Calculated properties

Mo4W3Ta [Pmm2] / PET-OMAD-S (machine-learned potential) / lowest optical phonon at the zone centre (negative if imaginary) 101.5 cm⁻¹
CaMgAsI [R-3m] / rVV10 / hole mass (harmonic mean over directions) 0.465 m_e / shear modulus (Hill average) 15.64 GPa / Young's modulus (Hill average) 39.62 GPa / elastic constant C11 65.59 GPa / elastic constant C12 21.17 GPa
NaAgLiRhH6 [P3m1] / GGA-PBEsol / energy of formation -0.24 eV/atom
Ga3In3Y2N8 [P3m1] / PET-OMat-S (machine-learned potential) (remark: without LO-TO splitting) / top optical phonon 656 cm-1